{"formula": "monoclinic Br1 Cl4 K1 V1", "sg": "C2/m", "xc": "r2SCAN+U+rVV10", "formation energy from the elements [eV atom⁻¹]": -1.44}
{"formula": "orthorhombic Co2 Ga1 Mg2", "sg": "Immm", "xc": "r2SCAN", "formation energy from the elements [eV atom⁻¹]": -0.01}
{"formula": "trigonal Ni2 S3 Tl1", "sg": "P-3m1", "xc": "r2SCAN", "formation energy from the elements [eV atom⁻¹]": -0.49}
{"formula": "MnPd4Sb", "sg": "C2/m", "xc": "r2SCAN", "formation energy from the elements [eV atom⁻¹]": -0.43}
{"formula": "CH7N9", "sg": "P21/c", "xc": "r2SCAN+rVV10", "formation energy from the elements [eV atom⁻¹]": -0.02}
{"formula": "Al2SbP", "sg": "I-42d", "xc": "r2SCAN+rVV10", "formation energy from the elements [eV atom⁻¹]": -0.45}
{"formula": "orthorhombic Mg1 Sc1 Si1", "sg": "Pnma", "xc": "r2SCAN", "formation energy from the elements [eV atom⁻¹]": -0.51}
{"formula": "triclinic Cl2 O2 Zn1", "sg": "P-1", "xc": "r2SCAN+rVV10", "formation energy from the elements [eV atom⁻¹]": -0.86}
{"formula": "LaY2Co6", "sg": "P6/mmm", "xc": "r2SCAN", "formation energy from the elements [eV atom⁻¹]": -0.06}
{"formula": "CsCrP2Se4S3", "sg": "C2", "xc": "r2SCAN+rVV10", "formation energy from the elements [eV atom⁻¹]": -0.63}
{"formula": "monoclinic Cl4 Cs1 Fe1 K1", "sg": "P21", "xc": "r2SCAN+U+rVV10", "formation energy from the elements [eV atom⁻¹]": -1.83}
{"formula": "Sr2MgNi3Ge4", "sg": "P-4m2", "xc": "r2SCAN", "formation energy from the elements [eV atom⁻¹]": -0.45}
{"formula": "rhombohedral Ni4 Pt3", "sg": "R3", "xc": "r2SCAN", "formation energy from the elements [eV atom⁻¹]": -0.07}
{"formula": "rhombohedral Ba4 Mn3 O12 Y1", "sg": "R-3m", "xc": "r2SCAN+U", "formation energy from the elements [eV atom⁻¹]": -2.71}
{"formula": "cubic Ga16 Mg13", "sg": "I-43m", "xc": "r2SCAN", "formation energy from the elements [eV atom⁻¹]": -0.08}
{"formula": "tetragonal Cr1 Rh1 V1", "sg": "P4/nmm", "xc": "r2SCAN", "formation energy from the elements [eV atom⁻¹]": -0.20}
{"formula": "monoclinic Co3 Li4 Ni1 O16 P4", "sg": "Pm", "xc": "r2SCAN+U", "formation energy from the elements [eV atom⁻¹]": -2.28}
{"formula": "tetragonal Ca4 N5 Tc1", "sg": "I4", "xc": "r2SCAN", "formation energy from the elements [eV atom⁻¹]": -0.92}
{"formula": "C12H8Br2N4Ni", "sg": "Fdd2", "xc": "r2SCAN+rVV10", "formation energy from the elements [eV atom⁻¹]": 0.01}
{"formula": "orthorhombic Ga1 Sc2 Zn2", "sg": "Cmmm", "xc": "r2SCAN", "formation energy from the elements [eV atom⁻¹]": -0.47}
{"formula": "trigonal Cr2 P1 Se6", "sg": "P-31m", "xc": "r2SCAN+rVV10", "formation energy from the elements [eV atom⁻¹]": -0.46}
{"formula": "monoclinic Hf1 P4 Sc1 Zr2", "sg": "P2/m", "xc": "r2SCAN", "formation energy from the elements [eV atom⁻¹]": -1.54}
{"formula": "monoclinic Am1 Cs2 F4 O2", "sg": "C2/m", "xc": "r2SCAN", "formation energy from the elements [eV atom⁻¹]": -2.87}
{"formula": "tetragonal Ga1 Sb3 Ti2", "sg": "P-4m2", "xc": "r2SCAN", "formation energy from the elements [eV atom⁻¹]": -0.42}